| Compound | Space group | System | Method | Remark | Substitution energy [eV] |
|---|---|---|---|---|---|
| tetragonal CaZn₁₁ | #141 | gallium on the zinc site (Ga_Zn) (site 3 of 3), sublattice concentration 1/22 | GGA-PBEsol | - | 0.13 |
| tetragonal Sc₄BiTe₃ | #139 | indium on the bismuth site (In_Bi), sublattice concentration 1/4 | r²SCAN | - | 0.58 |
| rhombohedral Ti₅Al₂CN₂ | #166 | bismuth on the titanium site (Bi_Ti) (next to 6 N), sublattice concentration 1/20 | r²SCAN | - | 10.03 |
| trigonal Co₂AlSi₂ | #164 | palladium on the aluminum site (Pd_Al), sublattice concentration 1/6 | r²SCAN | doubtful | 1.91 |